bare NiAl(110), surface Ni atom (bonded to 6 Al and 4 Ni, and to W of the adsorbate; 0.1 Å below the adsorbate-free surface's top heavy atom) beside reacted W(CO)6 (split into C5O5W (on Al and Ni) and CO (on Ni)), coverage 1.08 per nm²
functional: r²SCAN+rVV10
remark: other products may be lower
shortest bond length Ni-Al: 2.40 Å
longest bond length Ni-Al: 2.51 Å
shortest bond length Ni-Ni: 2.80 Å
longest bond length Ni-Ni: 2.92 Å
bond length Ni-W (to the adsorbate): 2.87 Å